SrAg2S2 (strontium silver sulfide) (space group P-3m1, No. 164)
functional: PBEsol
remark: doubtful
static dielectric constant: 15.0